When Ba2RuPbS6 (space group P4/mmm) (at 4 GPa) is calculated with HSE06, the density of states within about 0.2 eV of the Fermi level is 0.150 states/eV per atom and the largest spin moment on one atom is 2.118 μB.